compound	symmetry	method	remark	ΔE_mix vs. P-42m LiIn5S4Se4 and P-42m LiAl5S4Se4 [meV per atom]
LiAl3In2S4Se4	P-4, #81	r2SCAN	-	2.588
LiAl4InS4Se4	P-42m, #111	PBEsol0	doubtful: it includes the strain energy of another functional's geometry	-9.091